- BaMg2Se3 (Immm): diffusion Monte Carlo on cohesion (with LDA's fixed nodes) cohesive energy by diffusion Monte Carlo 3.93 eV per atom
- Hg4SeS3 (Pmn21), (110) surface: r2SCAN+rVV10 (remark: perhaps lowered by a distortion) surface energy 0.29 J/m2